First-principles data

## CuAu-ordered copper indium diselenide
r²SCAN results
formation enthalpy: -0.6 eV per atom
lab value: CuInSe2 (I-42d): formation enthalpy = -200 kJ/mol, or -0.52 eV/atom

## trigonal magnesium zinc sulfide MgZnS2 in P3m1, #156, superlattice period 3 + 3
GGA-PBEsol results
cell volume per atom: 21 Å3/atom

## orthorhombic WMoBC2 in Pmm2, #25, superlattice period 2 + 2
PET-MAD-S 1.6 (machine-learned potential) results
Voigt–Reuss–Hill shear modulus: 130.7 GPa
Young's modulus (Voigt–Reuss–Hill average): 345.4 GPa
νH: 0.321
speed of sound (longitudinal, polycrystalline): 6.619 km/s
vt (polycrystal): 3.398 km/s
ΘD (elastic): 540.2 K

## orthorhombic MoWCr2Ni2 intermetallic in Imm2, #44, superlattice period 1 + 1
r2SCAN-L results
electronic DOS in a window of about ±0.4 eV centered on the Fermi energy: 1.143 states/eV per atom

## gamma'-molybdenum monocarbide in P63/mmc, #194
rSCAN results
electronic DOS in a window of about ±0.4 eV centered on the Fermi energy: 0.376 states/eV per atom

## orthorhombic Zr2Hf2C3S in Cmmm, #65, superlattice period 1 + 1
HSE results
calculated band-gap energy: 0.0 eV

## orthorhombic TaMoIrRh intermetallic in Pmmm, #47
HSE12 results
calculated band-gap energy: 0.0 eV

## cubic cobalt lithium germanide Co2LiGe in Fm-3m, #225
optPBE-vdW results
remark: doubtful: the average over energy may be far from the value at the Fermi level itself, and can even change the other way
electronic DOS in a window of about ±0.4 eV centered on the Fermi energy: 0.845 states/eV per atom